Simulation summary

HSE12s run on Zr2CoNiPd2Ge3 (space group Amm2, #38) finished: theoretical E_g = 0.00 eV
r2SCAN run on CsLuTe2 (space group R-3m, #166), (11-20) surface plane, thickness t = 4.4 Å finished: theoretical E_g = 2.57 eV
r2SCAN run on ordered Sr0.5Ca1.5AuP (space group Cm, #8) finished: theoretical E_g = 0.55 eV
CAM-B3LYP run on rhombohedral lanthanum oxide fluoride finished: theoretical E_g = 9.10 eV